First-principles data

vdW-DF2 predicts that rhodochrosite (manganous carbonate) has a cell length a of 4.866 Å and a length of lattice vector c of 15.954 Å. Experimentally, MnCO3 (R-3c) has a = 4.769, c = 15.654 Å (rhodochrosite, natural crystal, about 91 mol% MnCO3 with Fe, Mg, Ca).
HSEsol predicts that Cd4I3P2 (Pbca) has a calculated band gap of 2.37 eV.